Computed values

Task: estimate the HSE06 result for Ta in an interstitial position in β-N₄Si₃ (P6₃/m, #176) (charge +3, spin 1, about S6 symmetry, nucleus: Ta with 6 N at 2.34 Å, part of the defect and with the most spin) (remark: transition-metal guests' couplings missed their lab check; much of the isotropic part may be the PAW potential's error; the PAW potential made test molecules' isotropic parts too large; the orbital term is left out, and may be large; the isotropic part lacks core polarization; in a test radical the isotropic part was over 25% off the all-electron value).
Answer: ¹⁸¹Ta principal hyperfine constant of smallest magnitude -435 MHz, intermediate-magnitude principal value of the ¹⁸¹Ta hyperfine coupling tensor -435 MHz and largest-magnitude principal value of A(¹⁸¹Ta) -435 MHz

Task: estimate the HSE06 result for Ta in an interstitial position in monoclinic HfO₂ (P2₁/c, #14) (charge -2, spin 1/2, about C1 symmetry, nucleus: Ta with 5 O at 2.12 to 2.22 Å and 3 Hf at 2.56 to 2.84 Å, part of the defect and with the most spin) (remark: transition-metal guests' couplings missed their lab check; this charge is never the stable one; much of the isotropic part may be the PAW potential's error; the PAW potential made test molecules' isotropic parts too large; the orbital term is left out, and may be large; the isotropic part lacks core polarization; in a test radical the isotropic part was over 25% off the all-electron value).
Answer: ¹⁸¹Ta principal hyperfine constant of smallest magnitude 81.9 MHz, intermediate-magnitude principal value of the ¹⁸¹Ta hyperfine coupling tensor 161 MHz and largest-magnitude principal value of A(¹⁸¹Ta) 242 MHz